First-principles data

At the PBEsol level, HfZr3CN3 (Amm2) (-1.2% uniaxial strain along [001]) shows a theoretical energy band gap of 0.00 eV. At the PBEsol level, an ultrathin sheet of CuSn3O4 (remark: doubtful) shows a work function of 4.78 eV.